{"compound": "the reaction MoCp2Cl2* → MoCpCl2* + (Cp)* on Mo(110) precovered with 6.8 Cl per nm²", "system": "1.75 nm² cell", "method": "harmonic transition-state theory on optB88-vdW//rev-vdW-DF2", "remark": "the same calculation in rev-vdW-DF2 missed its lab check on clean surfaces' barriers; the path may rise further; any barrier to entering the layer is left out; only an estimate, as no saddle converged; may be too fast, as any rise to the separated fragments isn't counted", "log10 of the reactive sticking coefficient at 300 °C, neglecting site blocking by the layer": -3.5}
{"compound": "the reaction RhCl(PF3)2* → RhCl(PF3)* + PF3* on Rh(111) precovered with 15.9 Zn per nm²", "system": "1.57 nm² cell", "method": "harmonic transition-state theory on rev-vdW-DF2", "remark": "this method missed its lab check on clean surfaces' barriers; no saddle was found on the path; may be too fast, as any rise to the separated fragments isn't counted", "log10 of the reactive sticking probability at 300 °C": 0.0}